First-principles data

CeMgSn2 [I-42m] by r2SCAN => net spin moment 0.25 μB/atom
NaCl-type TbAs by r2SCAN => Tb 5d partial density of states at the Fermi level per eV per Tb atom 0.085, As 4s partial density of states at the Fermi level per eV per As atom 0.00, As 4p partial density of states at the Fermi level per eV per As atom 0.078